Simulation summary

* cubic diamond (C), O–Al complex (O_C–Al_C), charge -1, Cs symmetry, atom: the defect's O, with 2 C and 1 Al as neighbours: r2SCAN meta-GGA on-site IFC along the stiffest principal axis (rest of the lattice fixed) 55.2 eV/Å², on-site force constant along the intermediate principal axis (all other atoms fixed) 46.7 eV/Å², minimum principal value of the onsite force-constant tensor Φ_ii (all other atoms clamped) 14.5 eV/Å²
* C-type Y₂O₃, N–Al complex (N_O–Al_Y), charge +3, C1 symmetry, atom: the defect's N, with 2 O, 1 Al and 2 Y as neighbours: r2SCAN meta-GGA on-site IFC along the stiffest principal axis (rest of the lattice fixed) 29.1 eV/Å², on-site force constant along the intermediate principal axis (all other atoms fixed) 14.4 eV/Å², minimum principal value of the onsite force-constant tensor Φ_ii (all other atoms clamped) 11.5 eV/Å²